With DFT-PBEsol, we obtain for the neutral fluorine self-interstitial (Fᵢ) in NiRhF₆ in No. 149 (24-atom cell, from the pure elements) a formation energy of 1.5 eV.
With DFT-HSE06, we obtain for a neutral S vacancy (5-fold site) in Ca3Y3AgS8 in R-3m (30-atom cell, from the pure elements) (remark: doubtful: it includes the strain energy of another functional's geometry) a formation energy of 3.6 eV.
Calculations on neutral manganese on the iridium site (MnIr) in HfMnIr₂ in No. 225 (32-atom cell, from the pure elements) with DFT-PBEsol yield a formation energy of 1.4 eV.
Calculations on a neutral tin vacancy defect (VSn) (next to 2 Mg and 10 Sn) in MgSn₅ in No. 189 (36-atom cell, Mg-rich) with DFT (LDA) (remark: doubtful: it includes the strain energy of another functional's geometry) yield a formation energy of 0.6 eV.
With DFT-HSE06, we obtain for a neutral oxygen vacancy defect (VO) (next to 3 Bi) in AgBi₂O₃F in No. 11 (28-atom cell, from the pure elements) (remark: doubtful: it includes the strain energy of another functional's geometry) a formation energy of 3.3 eV.
With PET-OMat-S (machine-learned potential), we obtain for a neutral Ga-on-Pt antisite in BaPtGa3 in I4mm (25-atom cell, from the pure elements) a formation energy of 0.8 eV.
Calculations on neutral lutetium on the lanthanum site (LuLa) (site 2 of 2) in La₂YLu₃O₉ in No. 156 (60-atom cell, from the pure elements) with DFT-PBEsol (remark: doubtful: a reported test of magnetic order or of stability may not show what is said of it) yield a formation energy of -0.7 eV.
With PET-OMat-S (machine-learned potential), we obtain for a neutral Sb vacancy (7-fold site) in Ba7Sb4O in C2/m (36-atom cell, from the pure elements) a formation energy of 2.9 eV.
With DFT-r2SCAN, we obtain for a neutral Al vacancy (site 1 of 2) in AlGaN2 in P3m1 (32-atom cell, from the pure elements) a formation energy of 9.0 eV.
With DFT-PBEsol, we obtain for a neutral bromine vacancy defect (VBr) in KNaHg₂Br₆ in No. 148 (40-atom cell, from the pure elements) a formation energy of 2.2 eV.
Calculations on a neutral indium vacancy defect (VIn) (site 2 of 2) in In₃Ga₂N₅ in No. 44 (30-atom cell, from the pure elements) with DFT-HSE06 yield a formation energy of 6.0 eV.
Calculations on a neutral boron interstitial defect (Bᵢ) in Rh₂Ga₅ in No. 2 (28-atom cell, Ga-rich) with PET-MAD-S 1.6 (machine-learned potential) yield a formation energy of 1.5 eV.
Calculations on a neutral Au-on-La antisite in LaCuAuGe2 in I-4m2 (25-atom cell, from the pure elements) with r2SCAN-L (remark: doubtful: it includes the strain energy of another functional's geometry) yield a formation energy of 4.4 eV.
Calculations on a neutral Pd-on-Pt antisite in PtPd in P-6m2 (36-atom cell, Pt-rich) with optPBE-vdW (remark: doubtful: it includes the strain energy of another functional's geometry) yield a formation energy of 0.0 eV.
With vdW-DF3-opt1, we obtain for neutral scandium on the zinc site (ScZn) (site 1 of 2) in Sc₄Zn₃Al in No. 166 (32-atom cell, from the pure elements) (remark: doubtful: it includes the strain energy of another functional's geometry) a formation energy of 1.8 eV.
Calculations on a neutral palladium vacancy defect (VPd) in Y₂Pt₂Pd₄B in No. 139 (36-atom cell, from the pure elements) with DFT-r2SCAN yield a formation energy of 1.4 eV.
Calculations on a neutral gallium vacancy defect (VGa) in TiPt₂Ga in No. 59 (32-atom cell, from the pure elements) with DFT-r2SCAN yield a formation energy of 1.1 eV.
Calculations on a neutral barium vacancy defect (VBa) (next to 4 Ba and 4 Sr) in Ba₃Sr in No. 63 (32-atom cell, Sr-rich) with DFT-PBEsol yield a formation energy of 1.1 eV.
With MS1, we obtain for a neutral copper interstitial defect (Cuᵢ) in TiSn₃S₄Se₄ in No. 5 (24-atom cell, from the pure elements) (remark: doubtful: it includes the strain energy of another functional's geometry) a formation energy of -0.3 eV.
Calculations on a neutral magnesium vacancy defect (VMg) in Mg₂NiCu₃ in No. 166 (24-atom cell, from the pure elements) with DFT-r2SCAN yield a formation energy of 1.8 eV.
Calculations on neutral chlorine on the sulfur site (ClS) in a sheet of AlSCl (36-atom cell, from the pure elements) with DFT (LDA) (remark: doubtful: it includes the strain energy of another functional's geometry) yield a formation energy of 2.0 eV.
Calculations on a neutral Pt vacancy (site 1 of 4) in Pt2Cu in P3m1 (36-atom cell, Pt-rich) with DFT-PBEsol yield a formation energy of 1.5 eV.
Calculations on the neutral oxygen self-interstitial (Oᵢ) in Ba₃Ti₂MnO₉ in No. 164 (45-atom cell, from the pure elements) with DFT-PBEsol yield a formation energy of 2.0 eV.
With MACE-MPA-0 (machine-learned potential), we obtain for a neutral oxygen vacancy defect (VO) (site 1 of 2) in Na₅PuO₆ in No. 12 (36-atom cell, from the pure elements) a formation energy of 2.9 eV.
Calculations on a neutral rhodium vacancy defect (VRh) in AgRhGeS₄ in No. 74 (28-atom cell, from the pure elements) with r2SCAN+rVV10 yield a formation energy of 4.8 eV.
Calculations on a neutral tellurium vacancy defect (VTe) (site 2 of 6) in Cd₅HgTe₆ in No. 1 (24-atom cell, from the pure elements) with PET-OMat-S (machine-learned potential) yield a formation energy of 1.5 eV.
With DFT (LDA), we obtain for a neutral aluminum vacancy defect (VAl) (site 1 of 2) in In₃GaAl₂As₆ in No. 8 (36-atom cell, from the pure elements) (remark: doubtful: it includes the strain energy of another functional's geometry) a formation energy of 4.2 eV.
With MS1, we obtain for a neutral oxygen vacancy defect (VO) (next to 1 Nb and 1 Ti) in Ba₃NbTi₂O₉ in No. 164 (30-atom cell, from the pure elements) (remark: doubtful: it includes the strain energy of another functional's geometry) a formation energy of 6.4 eV.
With DFT-r2SCAN, we obtain for a neutral carbon vacancy defect (VC) (site 3 of 6) in GeSiC₃ in No. 8 (30-atom cell, from the pure elements) a formation energy of -1.7 eV.
Calculations on a neutral Sn vacancy (next to 3 Rh) in Mg4IrRhSn2 in P-6m2 (32-atom cell, from the pure elements) with BEEF-vdW (remark: doubtful: it includes the strain energy of another functional's geometry) yield a formation energy of 2.4 eV.
Calculations on a neutral lead vacancy defect (VPb) (11-fold site) in Pb₄F₇I in No. 63 (24-atom cell, from the pure elements) with r2SCAN+rVV10 (remark: doubtful: the cell's symmetry or starting geometry may have kept it from a lower structure) yield a formation energy of 6.0 eV.
Calculations on a neutral Se vacancy in α-Bi2SeO5 in Aem2 (32-atom cell, from the pure elements) with r2SCAN+D3(BJ) yield a formation energy of 6.5 eV.